We ran r2SCAN molecular dynamics on the recoil ejection of F from the surface of initially bare Al(100), then modified (added F: 9.4 per nm²) (kick along the outward normal to the F atom, which has 1 F-Al bond to the surface and is outermost, 1.27 nm² cell at 0 K) (remark: not checked against measurements) and found that its estimated asymptotic outward kinetic energy of F for an initial recoil energy of 8.417 eV is 0.15 eV and its estimated asymptotic outward kinetic energy of F for an initial recoil energy of 10.33 eV is 2.47 eV.